DFT results

*RuO4 → *RuO3 + *O on CO*-precovered Ru(10-15), 8.9 CO* nm⁻², A = 1.35 nm² by RPBE//rev-vdW-DF2 (remark: the layer rearranges into a higher form than its reference, and a lower one may exist; the barrier may be too high, as the path starts above the reactants' lowest state; the search may have missed a lower arrangement of the layer; the saddle is mainly another motion than the bond's breaking) -> Ea from the adsorbed reactant 0.71 eV
reaction MoCp2Cl2* → MoCpCl2* + (Cp)* on Mo(110) precovered with 14.3 Zn per nm², A = 1.75 nm² by rev-vdW-DF2 (remark: this method missed its lab check on clean surfaces' barriers; the path may rise further; only an estimate, as no saddle converged) -> Ea from the adsorbed reactant 1.55 eV, ETS relative to the gas-phase reactant 0.32 eV
dissociation of adsorbed NH3 into adsorbed NH2 and H on Rh(100) by RPBE//rev-vdW-DF2 -> Ea from the adsorbed reactant 1.15 eV, ETS relative to the gas-phase reactant 0.50 eV
CH3CH2OH* → CH3CHOH* + H* on Cp-precovered Ir(111) (1.9 Cp/nm²), A = 1.61 nm² by RPBE//rev-vdW-DF2 (remark: the layer has a lower arrangement that the search missed; the reactant is unbound in this method, so this means little) -> Ea from the adsorbed reactant 0.70 eV